Computed values

Crystal & Space group & System & Theory & Remark & Result \\
\hline
monoclinic HfO$_{2}$ & P2$_{1}$/c & Sr$_\text{Hf}$, charge -1, spin 1/2, about C1 symmetry, nucleus: Hf with 7 O at 2.03 to 2.28 Å, 3.89 Å from the atom with the most spin & DD-PBE0 on HSE06 geometries & this charge is never the stable one & atomic spin population (Voronoi partitioning) 0.006 electrons \\
Si & - & nearest-neighbor Au$_\text{Si}$–Sn$_\text{Si}$ pair, charge 0, spin 1/2, about Cs symmetry, nucleus: Si with 4 Si at 2.35 to 2.37 Å, 2.36 Å from the atom with the most spin, mean of 2 alike & DFT-HSE06 & - & atomic spin population (Voronoi partitioning) 0.038 electrons; spin-up minus spin-down s occupation in the atom's PAW sphere 0.002 electrons; atomic p spin population ρ$_{p}$ (PAW sphere) 0.011 electrons; integrated d spin density inside the atomic PAW sphere 0.003 electrons \\
4H-SiC & P6$_{3}$mc & nearest-neighbor S$_\text{C}$–N$_\text{i}$ pair, 4H polytype, charge 0, spin 1/2, on the hexagonal site of C, about C1 symmetry, nucleus: Si with 3 C at 1.84 to 1.88 Å, 1 S at 2.14 Å and 1 Si at 2.63 Å, with the most spin & DFT-HSE06 & this charge is never the stable one & atomic spin population (Voronoi partitioning) 0.251 electrons; spin-up minus spin-down s occupation in the atom's PAW sphere 0.013 electrons; atomic p spin population ρ$_{p}$ (PAW sphere) 0.081 electrons; integrated d spin density inside the atomic PAW sphere 0.024 electrons \\
ZrHfO$_{4}$ & Pc & nearest-neighbor La$_\text{Zr}$–Sc$_\text{Hf}$ pair, polar orthorhombic phase, Hf and Zr in alternate (001) planes, charge -1, spin 1/2, about C1 symmetry, nucleus: La with 8 O at 2.30 to 2.93 Å, part of the defect, 2.31 Å from the atom with the most spin & DD-PBE0 on HSE06 geometries & this charge is never the stable one & atomic spin population (Voronoi partitioning) 0.033 electrons \\
AlN & - & nearest-neighbor Si$_\text{Al}$–V$_\text{Al}$ pair, charge +1, spin 3/2, about C1 symmetry, nucleus: Al with 4 N at 1.87 to 1.89 Å, 1.87 Å from the atom with the most spin & r2SCAN on HSE06 geometries & the ground state is unsure & atomic spin population (Voronoi partitioning) -0.001 electrons \\